Calculated properties

DFT-r2SCAN gives CuHf4Si (P4/mcc, no. 124) a Vzz(Hf) of 10.8 ×10²¹ V/m², a Hf quadrupolar asymmetry parameter ηQ of 0.30, a Hf quadrupolar coupling magnitude of 881 MHz, a highest Hf NQR frequency of 187 MHz, a Vzz(Cu) of 3.13 ×10²¹ V/m² and a Cu quadrupolar asymmetry parameter ηQ of 0.00.
r2SCAN+U predicts that MnO7Sr3Ti (I4mm, no. 107) has a Vzz(Mn) of -5.65 ×10²¹ V/m², a Mn quadrupolar asymmetry parameter ηQ of 0.00, a Mn quadrupolar coupling magnitude of 45.1 MHz, a highest Mn NQR frequency of 13.5 MHz, a Vzz(Ti) of 2.51 ×10²¹ V/m² and a Ti quadrupolar asymmetry parameter ηQ of 0.00.
DFT-r2SCAN gives ScRh2Zn (P4/mmm) a Vzz(Zn) of 0.65 ×10²¹ V/m², a Zn quadrupolar asymmetry parameter ηQ of 0.00, a Zn quadrupolar coupling magnitude of 1.91 MHz and a highest Zn NQR frequency of 0.573 MHz.
DFT-r2SCAN predicts that MnS3Y (Pnma, no. 62) has a Vzz(Y) of -2.21 ×10²¹ V/m², an Y quadrupolar asymmetry parameter ηQ of 0.97, a Vzz(Mn) of 1.02 ×10²¹ V/m², a Mn quadrupolar asymmetry parameter ηQ of 0.58, a Mn quadrupolar coupling magnitude of 8.15 MHz and a highest Mn NQR frequency of 2.31 MHz.
DFT-r2SCAN predicts that La6Ge2VS14 (P3) has a Vzz(V) of 0.061 ×10²¹ V/m², a V quadrupolar asymmetry parameter ηQ of 0.01, a V quadrupolar coupling magnitude of 0.077 MHz and a highest V NQR frequency of 0.016 MHz.
r2SCAN+U predicts that CoCs3F9Zn2 (R-3m, no. 166) has a Vzz(Zn) of 0.36 ×10²¹ V/m², a Zn quadrupolar asymmetry parameter ηQ of 0.00, a Zn quadrupolar coupling magnitude of 1.06 MHz, a highest Zn NQR frequency of 0.317 MHz, a Vzz(Co) of 10.1 ×10²¹ V/m² and a Co quadrupolar asymmetry parameter ηQ of 0.00.
DFT-r2SCAN predicts that Mg6PdSn (P4/mmm, no. 123) has a Vzz(Sn) of 9.50 ×10²¹ V/m² and a Sn quadrupolar asymmetry parameter ηQ of 0.00.
DFT-r2SCAN gives Ag6SnZn6 (Immm, no. 71) a Vzz(Sn) of 12.7 ×10²¹ V/m² and a Sn quadrupolar asymmetry parameter ηQ of 0.27.